Simulation summary

crystal & system & method & remark & ¹¹⁵In NMR quadrupolar coupling parameter C_Q [MHz] & EFG asymmetry parameter η \\
\hline
a-InGaZnO$_{4}$ & In atom (bonded to 5 O; 3.93 Å from the defect) at an O vacancy (charge 0; the missing O was bonded to 1 In, 1 Ga and 2 Zn; nearest metals In at 1.7 Å, Ga at 1.7 Å, Zn at 2.4 Å, Zn at 2.8 Å and In at 3.6 Å) & r²SCAN & such values missed their lab check, which had only other elements; a learned potential made the glass; the sign means little, as η is near 1 & 162 & 0.95 \\